[DFT (PBEsol)] ordered Sc₀.₅In₀.₅N (C2/m), +1% biaxial strain in the (001) plane, other dimensions held: mean distance to the closest neighbouring atom = 2.268 angstrom, smallest first-neighbour distance of scandium = 2.248 angstrom, longest Sc–neighbour distance in the first coordination sphere = 2.299 angstrom
[DFT (LDA)] ordered AlAs₀.₅Sb₀.₅ (P3m1), +2% uniaxial strain along [1-100], other dimensions held: electron effective mass m* = 0.19 m_0
[DFT (r2SCAN)] InGaO₃ II, at 6 GPa: directionally averaged hole effective mass (harmonic mean) = 1.601 m_0
[DFT (PBEsol)] AgAl (P6̄m2), +1.6% biaxial strain in the (0001) plane: length of lattice vector a = 2.979 angstrom, lattice parameter c = 4.301 angstrom, density = 6.776 g/cc, mean distance to the closest neighbouring atom = 2.754 angstrom, smallest first-neighbour distance of silver = 2.754 angstrom, longest Ag–neighbour distance in the first coordination sphere = 2.979 angstrom